DFT results

| compound | space group | system | method | remark | net magnetic moment μ [μB/atom] | experimental value |
|---|---|---|---|---|---|---|
| FeIr$_{2}$Ni$_{4}$Ge | P4/mmm | -1.5% biaxial strain in the (100) plane, other dimensions held | PBE | - | 0.68 | - |
| Sr$_{2}$ZrRuO$_{6}$ | P4/mmm | - | RPBE | doubtful | 0.21 | - |
| Mn$_{2}$NCl | P3m1 | on the lattice of Co2NCl | PBE | - | 0.71 | - |
| CuGaO$_{2}$ | P3m1 | - | r²SCAN | - | 0.05 | - |
| Ag$_{6}$TiMn$_{2}$F$_{18}$ | P-3m1 | - | PBE+U | - | 0.22 | - |
| rock-salt CrN | Fm-3m | - | WC | not the ground state | 0.92 | - |
| Li$_{8}$VO$_{6}$ | R-3 | +1% biaxial strain in the (0001) plane | SCAN | - | 0.07 | - |
| SrCr$_{3}$Bi$_{4}$O$_{12}$ | Im-3 | - | PBE+U | - | 0.18 | - |
| FeSb | Cmcm | - | PW91 | - | 0.00 | - |
| CoNiSi | F-43m | - | r²SCAN | - | 0.62 | - |
| HfVO$_{4}$ | Pmc2$_{1}$ | - | PBE | - | 0.17 | - |
| FeCo3S8 | R-3 | - | PBE | - | 0.25 | - |
| LuV4Ag3O12 | C2/m | - | r²SCAN | - | 0.00 | - |
| Y$_{4}$MnCuTi$_{2}$O$_{12}$ | P-1 | -4.5% biaxial strain in the (001) plane | PBE | - | 0.21 | - |
| L10-ordered MnGa | - | +0.5% biaxial strain in the (001) plane | PBE | - | 1.24 | - |
| ScVPt$_{2}$ | Amm2 | on the lattice of ScTaPt2 | AM05 | - | 0.15 | - |
| MnIn$_{4}$ | Im-3m | - | LDA | - | 0.00 | - |
| PbVH$_{8}$ | Amm2 | - | PBEsol | not the ground state | 0.27 | - |
| NaCl-type GdN | - | -1.5% biaxial strain in the (001) plane | PBE | - | 3.50 | unstrained GdN (Fm-3m): saturation moment per atom 3.3 μB (0 K) |
| CuH$_{4}$NiO$_{4}$ | P-1 | - | HSE06 | - | 0.30 | - |
| La$_{2}$NiMnS$_{6}$ | Fm-3m | at 7.5 GPa | PBE | - | 0.34 | - |
| CuAu-I-type MnPd | - | - | LDA | - | 0.00 | - |
| ScTiO$_{3}$ | R-3c | - | r²SCAN | - | 0.20 | - |
| Ni | - | +1.6% biaxial strain in the (111) plane | PBE | - | 0.62 | unstrained Ni (fcc, Fm-3m): saturation moment per atom 0.61 μB (0 K) |